Task: estimate the r²SCAN+rVV10 result for NbO$_4$Cl (P2$_1$) (remark: without LO-TO splitting).
Answer: highest zone-center phonon frequency 930 cm⁻¹

Q: What does r2SCAN meta-GGA give for CdLi$_5$O$_3$ (C2/m)?
A: The formation energy is -1.74 eV per atom.